O2 Zr1 (space group P21/c) (baddeleyite form, lattice parameters a < b < c, monoclinic angle β = 99°, under (110)[00-1] shear stress only) was studied in DFT-r2SCAN, where its separation of the zirconium–oxygen neighbours most extended by the load when sheared to 0% strain equals 2.266 Å, its separation of the zirconium–oxygen neighbours most extended by the load when sheared to 1.4% strain equals 2.284 Å, its separation of the zirconium–oxygen neighbours most extended by the load when sheared to 3.5% strain equals 2.314 Å, its separation of the zirconium–oxygen neighbours most extended by the load when sheared to 7% strain equals 2.378 Å, its separation of the zirconium–oxygen neighbours most extended by the load when sheared to 8.8% strain equals 2.423 Å and its separation of the zirconium–oxygen neighbours most extended by the load when sheared to 10.5% strain equals 2.501 Å.